Computed values

Q: What does r2SCAN (CP2K, on a learned potential's structure) give for Ru (11-23) GB structure 2 with vacancies V_Ru (loose site) + V_Ru (tight site)?
A: The resistance-area product is 0.7588 fΩ m².

Q: What does LDA (SIESTA, on a learned potential's structure, single-ζ) give for a Σ11(113) grain boundary in Cu with substitutional S at the loose site and a vacancy at the tight site in a 2-fold supercell?
A: The resistance-area product is 0.9329 fΩ m².

Q: What does r2SCAN (our DFT code, on a learned potential's structure) give for a Σ5 (210) coincidence site lattice (CSL) boundary in Cu?
A: The resistance-area product is 0.1417 fΩ m².

Q: What does r2SCAN (CP2K, on a learned potential's structure) give for the molybdenum Σ = 3 (111) boundary with one compressed-site vacancy per 2-fold supercell?
A: The resistance-area product is 0.828 fΩ m².

Q: What does LDA (CP2K, unrelaxed, minimal basis) give for the S-segregated Σ5(310) GB of Mo (2-fold cell, interstitial position 1)?
A: The resistance-area product is 0.5838 fΩ m².

Q: What does LDA (SIESTA, unrelaxed, basis: double-ζ polarised) give for a (10-11) grain boundary in ruthenium doped substitutionally with sulfur at the site of small local atomic volume?
A: The resistance-area product is 0.7125 fΩ m².

Task: estimate the LDA (SIESTA, unrelaxed, minimal basis) result for a Σ = 11 (113) grain boundary in copper modeled in a 4-fold cell with an interstitial carbon impurity at site 1.
Answer: resistance-area product 0.3719 fΩ m²

Q: What does LDA (SIESTA, unrelaxed, basis: double-ζ polarised, mesh ang: 28, transmission mesh ang: 130) give for a Σ9(114) grain boundary in Cu with O at interstitial site 1?
A: The resistance-area product is 0.4847 fΩ m².